When Cs2InBiBr6 (Fm-3m) ((001) in-plane biaxial strain of +1%) is calculated with DFT-PBEsol, the conduction-band effective mass is 0.11 m0. When Bi3SbO2S4 (Cm) (at 6 GPa) is calculated with DFT-r2SCAN, the conduction-band effective mass is 0.26 m0. When ordered MgS0.25Se0.5Te0.25 (C222) is calculated with DFT-PBEsol, the conduction-band effective mass is 0.20 m0. We ran DFT-r2SCAN on K3Ag2AuAs2 (C2/m) (+1.2% biaxial strain in the (001) plane) and found that its conduction-band effective mass is 0.29 m0. We ran v2-sregTM on NaAlSiSe4 (I-4) and found that its conduction-band effective mass is 0.82 m0. When HfPtS3Te (P3m1) (+4.5% uniaxial strain along [0001]) is calculated with MN15-L, the conduction-band effective mass is 0.68 m0. When TlAlF6 (R-3) is calculated with DFT-HSE06, the conduction-band effective mass is 0.68 m0. We ran DFT-PBEsol on KZn2I5 (C2) and found that its conduction-band effective mass is 0.32 m0. We ran DFT (LDA) on MgAl2Se4 (R-3m) and found that its conduction-band effective mass is 0.16 m0. When LiHTe (Pmc2_1) is calculated with LAK (remark: doubtful), the conduction-band effective mass is 0.46 m0. We ran DFT-PBEsol on NaAs3O4I2 (Amm2) (external pressure of 2 GPa) and found that its conduction-band effective mass is 0.26 m0. When BaGa2B2S7 (R32) is calculated with DFT-PBEsol, the conduction-band effective mass is 0.73 m0. When orthorhombic CHN (Imm2) is calculated with r²SCAN+D3(BJ), the conduction-band effective mass is 0.96 m0. When CO2 phase III is calculated with rev-vdW-DF2, the conduction-band effective mass is 0.73 m0. We ran DFT-r2SCAN on HfWO5 (Pm) ((001) biaxial strain, ε_∥ = +2%, ε_⊥ = 0) and found that its conduction-band effective mass is 1.13 m0. When ordered Si1.5Ge0.5C (Cmc2_1) is calculated with SCAN+rVV10, the conduction-band effective mass is 0.30 m0.